Calculated properties

1. Ni3Sn [#194], +2.4% uniaxial strain along [1-100], other dimensions held: HSE06 hybrid DFT DOS near EF (about ±0.2 eV) 0.334 states/eV per atom, elastic strain energy 6.307 meV/atom, stress along the uniaxial loading direction (positive for tension) 6.503 GPa
2. NbWS2Te2 [#156]: rVV10 DOS near EF (about ±0.2 eV) 0.655 states/eV per atom, Voigt–Reuss–Hill shear modulus 18.92 GPa, modulus of elasticity (Hill average) 49.83 GPa, C11 138.7 GPa, C12 34.57 GPa, C13 14.40 GPa
3. LaNiAl [#129]: DFT (PBEsol) DOS near EF (about ±0.2 eV) 0.672 states/eV per atom, intraband plasma frequency ωp (isotropic average) 3.936 eV, ħω_p,ab 3.835 eV, c-axis unscreened plasma energy 4.129 eV, ⟨ρλ⟩ (orientational average) 14.23 10⁻¹⁶ Ω m², ρ0λ within the basal plane 14.17 10⁻¹⁶ Ω m²
4. NbPtGe [#186], on the lattice of ZrPtGe: HSE06 hybrid DFT DOS near EF (about ±0.2 eV) 0.943 states/eV per atom
5. Ba2Pb2As2O [#139], on the lattice of Ba2Ca2As2O: r2SCAN meta-GGA DOS near EF (about ±0.2 eV) 0.090 states/eV per atom
6. CaYIr4 [F-43m]: N12-SX DOS near EF (about ±0.2 eV) 0.626 states/eV per atom
7. ZrRhNiCu [#47], +3% uniaxial strain along [001]: r2SCAN meta-GGA DOS near EF (about ±0.2 eV) 0.212 states/eV per atom, average vF 3.724 10⁵ m/s, elastic strain energy 6.600 meV/atom, stress along the uniaxial loading direction (positive for tension) 5.281 GPa
8. Mg3ZrIr4 [#123], on the lattice of Mg3TaIr4: r2SCAN meta-GGA DOS near EF (about ±0.2 eV) 0.318 states/eV per atom